Simulation summary

Within r²SCAN+rVV10, the etch step *RuO2Cl + *Cl → RuO2Cl2(g) (the Ru is an adatom, and takes Cl from the terrace) on Ru(0001) bearing 6.0 terrace Cl per nm² (1.01 nm² surface cell) (remark: the saddle may be that of another motion) is found to have a zero-point correction to the activation barrier of 0.00 eV.

Within PBEsol ΔSCF on r²SCAN+rVV10 geometries, a Si atom (in C6H18N3Si; bonded to 3 N, and to 2 Rh of the surface) of reacted SiH(NMe2)3 (split into C6H18N3Si (on Rh) and H (on Rh)) on bare Rh(111) slab (at a coverage of 1.01/nm²) (remark: its lab check passed, but had no case like this; other products may be lower) is found to have a Si 2p3/2 core-level binding energy relative to EF (calibrated against one experimental peak) of 100.73 eV.

An O atom (of a hydroxyl; neighbours Zn at 2.01 Å (which has 5 O), In at 2.14 Å (5 O); H at 0.979 Å; 0.98 Å from the defect) at an O vacancy holding two H (charge +2; as one H on metal and a hydroxyl; the missing O was bonded to 2 In and 1 Ga; nearest metals Ga at 1.8 Å, In at 2.4 Å, Zn at 2.9 Å, In at 3.0 Å and In at 3.7 Å) in amorphous InGaZnO4 (cooled at 270 K/ps) was studied in r²SCAN (remark: not checked against measurements; a learned potential made the glass; without the cell's charged background, about 0.2 eV higher per unit of positive charge; with the core hole its sign may differ), where its O 1s XPS binding energy shift (initial-state approximation) referenced to the mean of all O sites in the defect-free film equals 0.61 eV and its initial-state O 1s core-level shift (CLS) from the same atom's binding energy in the pristine structure equals 0.61 eV.

Within DD-PBE0, amorphous gallium zinc oxide (1:5 Ga:Zn) with one O replaced by Cl (O site, original bond lengths 1.84 Å (Ga) and 1.96, 2.06, 2.15 Å (Zn), Fermi energy at the CBM, relative to ½Cl₂ and ½O₂) (remark: a learned potential made the glass; not checked against measurements; one site in one model) is found to have an energy of formation for charge state +1 of 2.45 eV.

the O_Cu defect 4.1 Å below the Cu(111) surface (off-site relaxation of O) was studied in RPBE on rescaled rev-vdW-DF2 geometries (remark: the same calculation in rev-vdW-DF2 missed its lab check on pure metals), where its substitution energy ΔE_sub (O reservoir: H₂O gas minus H₂, Cu reservoir: solid Cu) equals 2.89 eV.

Within RPBE//rev-vdW-DF2, SiCl(a) + H(a) → HCl(a) + Si(a) on Co(0001) (remark: not checked against measurements) is found to have a ΔrE for separately adsorbed species of 1.88 eV.

Within r²SCAN, near-interfacial V_O defect containing 2 added H atoms, a-HfO₂ on a-InGaZn₄O₇ (a-InGaZn₄O₇ side of interface 1, d = 6.7 Å) (remark: one site in one model; the passivant doesn't stay bonded at the defect; this method missed its lab check) is found to have an oxygen-hydrogen bond length, charge state +4 of 0.980 Å, an ωe of the O-H stretch, charge state +4 of 3463 cm⁻¹, an anharmonically corrected O-H stretching frequency, q = +4 of 3215 cm⁻¹, an O-D stretch frequency in the harmonic approximation, charge state +4 of 2521 cm⁻¹ and an anharmonic ν(O-D), q = +4 of 2390 cm⁻¹.

Within PBEsol, polar orthorhombic (Pca21) Hf0.5Zr0.5O2 with Yb on 12.5% of the cation sites and compensating vacancies on 3.12% of the O sites (stress-free, one quasi-random Hf14Zr14Yb4O62 cell, uniform polarization reversal with the polar and spacer layers swapping roles) (remark: the same calculation in r2SCAN+rVV10 missed its lab check; real films switch at far lower fields) is found to have a forward intrinsic coercive field (maximum-slope estimate from the switching path) of 5.9 MV/cm and an intrinsic Ec from the steepest slope of the path (backward) of 2.7 MV/cm.

The initial uptake of (benzene)(1,3-cyclohexadiene)ruthenium with no inhibitor on bare Ru(0001) as against amorphous Ta₂O₅ with 4.7 × 10¹⁴ OH/cm² (p_precursor = 10 Pa) was studied in transition-state theory on r²SCAN+rVV10 (no better than guessing on published processes) (remark: this method missed its lab check on sticking probabilities; first steps on ideal surfaces, not a film's selectivity; one patch of a glass that a learned potential made; the limits are for a further step that takes 1 s or no time; the slab has a lower form; this approach missed its lab check on selectivity; uptake on Ru(0001) may be too high; uptake on Ta2O5 may be too low), where its lower limit of the common logarithm of the Ru(0001)-to-Ta₂O₅ uptake-rate ratio at 150 °C equals 0.0, its lower limit of the common logarithm of the Ru(0001)-to-Ta₂O₅ uptake-rate ratio at 250 °C equals 0.2, its lower limit of the common logarithm of the Ru(0001)-to-Ta₂O₅ uptake-rate ratio at 350 °C equals 0.7, its log10(uptake rate on Ru(0001) / uptake rate on Ta₂O₅) at 150 °C, upper limit equals 10.8, its log10(uptake rate on Ru(0001) / uptake rate on Ta₂O₅) at 250 °C, upper limit equals 12.4 and its log10(uptake rate on Ru(0001) / uptake rate on Ta₂O₅) at 350 °C, upper limit equals 13.4.

the S_Si defect 2.5 Å beneath the Ni/Si-terminated (111) surface of NiSi (b < a < c setting) was studied in rev-vdW-DF2 (remark: this method missed its lab check on pure metals), where its substitution energy ΔE_sub (S reservoir: H₂S gas minus H₂, Si reservoir: solid Si) equals 0.82 eV and its segregation energy ΔE_seg referenced to a like site 4.9 Å beneath the surface (negative values favour this site) equals 0.00 eV.

An O atom (bonded to 2 In and 1 Ga; 3.73 Å from the defect) at interstitial H (charge -1; as a hydroxyl; nearest metals Ga at 2.5 Å, In at 2.6 Å, In at 2.8 Å, In at 2.9 Å and In at 3.0 Å) in amorphous In-Ga oxide (In:Ga = 1:1) was studied in r²SCAN (remark: not checked against measurements; a learned potential made the glass; metals trap two of the electrons, and in HSE06 such forms are almost never as stable as charge +1; includes a lasting rearrangement of the glass; without the cell's charged background, about 0.2 eV higher per unit of positive charge; with the core hole its sign may differ), where its O 1s XPS binding energy shift (initial-state approximation) referenced to the mean of all O sites in the defect-free film equals -0.27 eV and its initial-state O 1s core-level shift (CLS) from the same atom's binding energy in the pristine structure equals -0.12 eV.

Within HSE06, the (Ge_Al + V_Al) complex in alpha-alumina (charge -1, spin 1/2, about C1 symmetry, nucleus: Al with 6 O at 1.84 to 1.99 Å, 1.99 Å from the atom with the most spin) is found to have a quadrupole coupling constant CQ(²⁷Al) of 4.70 MHz, an asymmetry parameter η of 0.56, a spin density integrated over the atom's Voronoi cell of -0.006 electrons, a local s-channel spin population (PAW-sphere projection) of -0.001 electrons, a spin-up minus spin-down p occupation in the atom's PAW sphere of -0.003 electrons and a d contribution to the site's PAW-sphere spin magnetisation of -0.002 electrons.

Within r²SCAN+rVV10, the reaction OH* + CF3COOH → O2CCF3* + H2O (surface group's replacement) on hydroxylated β-Ga2O3(010), with 5.8 terminal OH and 5.8 bridging OH per nm² (1.37 nm² cell) (remark: not checked against measurements) is found to have an E_ads before reaction (negative = bound) of -1.09 eV, a reaction energy after desorption of the gaseous product, relative to the separated reactants of -0.57 eV, a reaction energy ΔE, separated reactants → separated products, at the most favorable site found of -0.67 eV, a reaction energy ΔE, separated reactants → adsorbed products (before desorption) of -1.49 eV and an energy required to desorb the gaseous product of 0.91 eV.

the gas-phase oxidative addition Mo(CH2CHCH2)Cp(CO) + SiH2Cl2 → Mo(CH2CHCH2)(SiH2Cl)CpCl(CO) was studied in ωB97M-V//ωB97X-D3(BJ) (remark: this method missed its lab check on transition metals' reaction enthalpies), where its H(products) − H(reactants) at 298 K equals -92.9 kJ mol⁻¹, its ΔG of reaction at 100 °C and 1 bar equals -20.1 kJ mol⁻¹, its ΔG of reaction at 200 °C and 1 bar equals -0.4 kJ mol⁻¹, its ΔG of reaction at 300 °C and 1 bar equals 19.1 kJ mol⁻¹ and its ΔG of reaction at 400 °C and 1 bar equals 38.4 kJ mol⁻¹.

Within RPBE//r²SCAN+rVV10, the reaction Si2H6(g) → Si2H5* + H* (dissociative adsorption) at the two atoms of one dimer (bare Si and bare Si) on clean Si(001)-(2×1) with one subsurface Sb atom just below the reaction site (2.36 nm² surface cell) (remark: not checked against measurements) is found to have a reaction energy with the separated reactants as the zero of energy, to the product of -1.44 eV and a best-site reaction energy, separated reactants to product (best of the sites found) of -1.64 eV.

Within PBEsol on HSE06 geometries, Ti_Si in c-silicon (charge -1, spin 1/2, about D2d symmetry, nucleus: Si with 4 Si at 2.36 Å, 6.66 Å from the atom with the most spin, mean of 8 alike) (remark: sensitive to the k-mesh) is found to have a spin density integrated over the atom's Voronoi cell of 0.002 electrons.

interstitial H in a stack of amorphous SiO2 between Mo(110) electrodes with 1.8 more O per nm² (7.1 Å from the electrode's outer plane at interface 1, in the amorphous SiO2, 8.9×10¹³ per cm²) was studied in HSE06 (remark: one site in one model; includes a wider rearrangement of the stack; only one void was searched; not checked against measurements), where its E_f at the electrode's EF (H₂ molecule reference) equals 1.09 eV.

An ordered monolayer of the carboxylic acid C19H38O2 (R-COOH → RCOO* + ½ H2, R = octadecyl) on adsorbate-free Ag(111) surface (molecular coverage 3.97 nm⁻², 2 per periodic cell) was studied in optB88-vdW on rev-vdW-DF2 geometries (remark: not checked against measurements), where its average reaction energy per adsorbate (uncoated surface and gas as reference, negative = favourable) equals -2.44 eV.

The reaction F(g) → F(surface) on initially bare TiN(100), after adsorbing 1.4 F per nm² (0.71 nm² cell) was studied in rev-vdW-DF2//r²SCAN+rVV10 (remark: not checked against measurements), where its ΔEr averaged over coverage from 0 to this value equals -5.51 eV.

A surface Mo atom (bonded to O and 10 Mo, and to O and C of the adsorbate; 1.1 Å below the adsorbate-free surface's top heavy atom) beside intact adsorbed MeCHO on p(2×1)-O/Mo(110) (0.5 ML, threefold hollow) (at a coverage of 0.89/nm²) was studied in RPBE ΔSCF on r²SCAN+rVV10 geometries, where its Mo 3d5/2 core-level binding energy relative to EF (calibrated against one experimental peak) equals 228.27 eV and its molybdenum 3d5/2 core-electron binding energy shift (ΔCEBE) from the same level in the substrate equals 0.37 eV.

A full inhibitor layer of benzoic acid (bound by PhCOOH + NH2* → C7H5O2* + NH3) on non-crystalline Si₃N₄ with 4.3 surface NH₂ and 4.3 surface NH per square nanometer (1.16 nm² slab cell, inhibitor loading 4.3 molecules/nm²) was studied in r²SCAN+rVV10 (remark: one patch of a glass that a learned potential made; the slab has a lower form), where its mean interatomic distance of the O-Si bonds to the surface equals 1.67 Å, its mean Q_Bader of a molecule's largest adsorbed fragment equals -0.86 e and its Δμz of the cell relative to the uninhibited surface, with z along the outward normal and positive meaning positive end outward equals -0.08 e Å.

polar o-Hf₀.₅Zr₀.₅O₂ with 6.25% of the cations replaced by Gd and 1.56% of the O sites left vacant as compensation ((111) film, in-plane biaxial strain 0%, a single quasi-random Hf₁₅Zr₁₅Gd₂O₆₃ configuration, best (lowest) unconstrained path found for reversing P in 32 f.u.) was studied in r²SCAN+rVV10 (remark: 4f levels left out), where its volume per cation site (TS) equals 33.85 Å^3 and its calculated electronic band gap (at the transition state) equals 4.17 eV.

Within r²SCAN-D4//ωB97X-D3(BJ), the gas-phase dipolar dissociation e⁻ + Fe(C₂H₄)(CO)₃ → Fe(C₂H₄)(CO)₂⁻ + CO⁺ + e⁻ (remark: not checked against measurements; a ground state's spin is unsure) is found to have a 0 K thermochemical limit for the reaction of 13.53 eV.

the aqueous cleavage of the Si-O bond of Si(OH)3-OAl(OH)3⁻ (a cluster model of a silicate of Al) by water (helped by H3PO4) (with 3 extra explicit water molecules and 1 M etchant, via an associative route) was studied in ωB97M-V/SMD//B3LYP-D4 (remark: this method missed its lab check; includes the metal's uptake of water; the metal may hold too few waters; forms with a further bridge, which can be much lower, were left out), where its ΔGRC relative to isolated reactants (T = 25 °C) equals -5.1 kJ mol⁻¹, its Gibbs free energy of the first transition state (Si-O bond formation) relative to the separated reactants at 25 °C equals 67.5 kJ mol⁻¹, its relative Gibbs energy of intermediate 1 (adduct, 25 °C, separated reactants = 0) equals 58.1 kJ mol⁻¹, its G_rel of intermediate 2 (adduct, 25 °C, reference: reactants at infinite separation) equals 46.9 kJ mol⁻¹, its ΔG(TS3, Si–O cleavage) vs. separated reactants at 25 °C equals 51.5 kJ mol⁻¹ and its relative Gibbs energy of the post-reaction complex (25 °C, separated reactants as zero) equals 3.6 kJ mol⁻¹.